Computed values

formula	symmetry	method	remark	energy of mixing from Ga5N3Se3 and Ga5N3S3 in the Pmm2 structure [meV/atom]
Ga₅N₃SeS₂	No. 25	DFT-HSE06	doubtful: it includes the strain energy of another functional's geometry	-9.823